Compound, Theory, Remark, "Reaction energy E_rxn, non-interacting separate adsorbates [eV]"
splitting of chemisorbed AlH2 into adsorbed AlH and a hydrogen adatom on Al-terminated Al3Ti(110), rev-vdW-DF2, this method puts whole depositions too far uphill, 0.04